Computed values

We ran optB88-vdW//rev-vdW-DF2 on the reaction IrCp(CO)2(g) + 1/2 H2(g) → Ir(s) + CpH(g) + 2 CO(g) (remark: this method missed its lab check, putting depositions too far uphill) and found that its electronic reaction energy is 1.11 eV, its reaction free energy with each gas at 1 bar (200 °C) is -0.01 eV, its reaction free energy with each gas at 1 bar (300 °C) is -0.24 eV and its reaction free energy with each gas at 1 bar (400 °C) is -0.46 eV.
When a free-standing (111) film of 5 cation layers cut from monoclinic (P21/c) HfO2 (with 3 NH3 taken up on each face per 49 Å² cell) is calculated with r2SCAN+rVV10 (remark: not checked against measurements), the mean bond length in cation layer 1 (counted from the surface, mean of both faces) is 2.131 Å, the mean bond length in cation layer 2 (counted from the surface, mean of both faces) is 2.123 Å and the mean bond length in cation layer 3 (counted from the surface, mean of both faces) is 2.124 Å.
We ran HISS + transition-state theory with r2SCAN prefactors on V_O in a-In-Ga-Zn-O (In:Ga:Zn = 1:3:2) (168-atom sample no. 6) (remark: a learned potential made the glass; not checked against measurements) and found that its log10 of the defect's diffusivity in cm²/s (at 100 °C, Fermi level at the conduction band minimum, with trapping at charge 0) is -38.7, its log10 of the defect's diffusivity in cm²/s (at 200 °C, Fermi level at the conduction band minimum, with trapping at charge 0) is -31.0, its log10 of the defect's diffusivity in cm²/s (at 300 °C, Fermi level at the conduction band minimum, with trapping at charge 0) is -25.9 and its log10 of the defect's diffusivity in cm²/s (at 400 °C, Fermi level at the conduction band minimum, with trapping at charge 0) is -22.3.
When gaseous SnF(NH2)3⁻ (doublet, anion of: triamidofluorotin) is calculated with ωB97X-D3(BJ), the zero-point energy is 2.079 eV.
When (cyclopentadienyl)tris(dimethylamido)hafnium adsorbed on a full inhibitor layer of C6H6 (bound by C6H6 → C6H6*; 2.5 per nm²) on bare Ru(0001) surface (1.57 nm² cell) is calculated with rev-vdW-DF2//r2SCAN+rVV10 (remark: not checked against measurements), the molecular adsorption energy (negative if bound) is -0.70 eV.
We ran RPBE at r2SCAN's lattice on the O self-interstitial complexed with a Ga-for-In substitution in bixbyite In2O3 (charge 0, C1 symmetry) and found that its bond length O-O (at the defect) is 1.498 Å.
We ran HSE06 on r2SCAN geometries on an O atom (bonded to 1 In and 2 Zn; 2.76 Å from the defect) at interstitial H (charge +1; as a hydroxyl; nearest metals Ga at 2.3 Å, Zn at 2.5 Å, In at 2.6 Å, In at 2.9 Å and Ga at 2.9 Å) in amorphous 1:3:6 indium-gallium-zinc oxide (remark: such values missed their lab check; a learned potential made the glass) and found that its quadrupole coupling C_Q of ¹⁷O is 5.76 MHz.
We ran binary-encounter-Bethe (BEB) theory on Hartree-Fock orbitals with an ωB97M-V threshold on gaseous GaH(OMe) (name: hydrido(methoxo)gallium) (remark: not checked against measurements) and found that its electron-impact ionization rate coefficient (Maxwellian electrons, kT = 2 eV) is 3.1e-16 m³/s, its electron-impact ionization rate coefficient (Maxwellian electrons, kT = 3 eV) is 2e-15 m³/s, its electron-impact ionization rate coefficient (Maxwellian electrons, kT = 5 eV) is 1.1e-14 m³/s and its electron-impact ionization rate coefficient (Maxwellian electrons, kT = 10 eV) is 5.4e-14 m³/s.
We ran HSE06 on r2SCAN+rVV10 geometries on planar-constrained hexagonal h-AlN with 12.5% of the cations replaced by Sc (stress-free, one quasi-random Al42Sc6N48 cell) (remark: this method missed its lab check) and found that its calculated band gap (counting any defect levels) is 3.85 eV.
We ran optB88-vdW//r2SCAN+rVV10 on Mo(CO)6 adsorbed on a full inhibitor layer of butanoic acid (bound by nPrCOOH + OH* → C4H7O2* + H2O; 4.5 per nm²), less one molecule per cell, on a-Al2O3 with a surface OH coverage of 7.2 per nm² (1.11 nm² cell) (remark: not checked against measurements; one patch of a glass that a learned potential made; the reference layer relaxed to a lower form; the slab has a lower form) and found that its molecular adsorption energy (negative if bound) is -1.10 eV.
We ran a mean-field microkinetic model on RPBE//rev-vdW-DF2 (worse than guessing on published processes) on thermal ALD of NiSi on Ni/Si-terminated NiSi(111) from Ni(iPr-amd)2, then SiH3CH3 (doses: 10 Pa for 2 s then 100 Pa for 10 s, with 5 s purges, iPr-amd: N,N'-diisopropylacetamidinate) (remark: this model missed its lab check; growth from the precursor alone may be false; the precursor already loosens a ligand as it lands; the model has no sink for the precursor's carbon, so any that stays limits growth; no growth of NiSi; that may be false, as this functional puts deposition too far uphill) and found that its net Ni growth per cycle (100 °C) is 0.00 atoms/nm², its net Si growth per cycle (100 °C) is 0.00 atoms/nm², its net Ni growth per cycle (200 °C) is 0.00 atoms/nm² and its net Si growth per cycle (200 °C) is 0.00 atoms/nm².
When the bcc Ta(110) / Si-terminated fluorite CoSi2(111) junction (listed from the bottom up, matched at 8:5 surface cells, strained by up to 0.8%, each crystal's close-packed rows turned from the last one's by 25°) is calculated with DFT-PBEsol (remark: the same calculation in r2SCAN missed its lab check; an idealized interface), the work of adhesion (between the lower Ta and the upper CoSi2) is 3.91 J/m².